{"formula": "CrRb3Si2O7", "sg": "C2/c, monoclinic", "xc": "PBE+U", "largest local magnetic moment (spin contribution) [Bohr magnetons]": 2.920}
{"formula": "ZrBi2PbO6", "sg": "Pmm2, orthorhombic", "xc": "GGA-PBEsol", "remark": "doubtful", "reciprocal of the direction-averaged inverse hole effective mass [m_e]": 1.156}
{"formula": "BiY2P3", "sg": "P-6m2, hexagonal", "xc": "GGA-PBEsol", "theoretical density [g cm⁻³]": 5.664, "average nearest-neighbour interatomic distance [angstrom]": 2.841, "unit-cell edge length a [angstrom]": 3.927, "c-axis lattice parameter [angstrom]": 10.53, "⟨d⟩ from the Bi site to its 6 NNs [angstrom]": 2.938}
{"formula": "3R-TaSe2", "sg": "R3m, rhombohedral", "xc": "r2SCAN+rVV10", "density of electronic states g(E) within roughly 0.2 eV on either side of the Fermi level [states/eV per atom]": 0.747, "Fermi-surface average of vF [10⁵ m/s]": 2.784}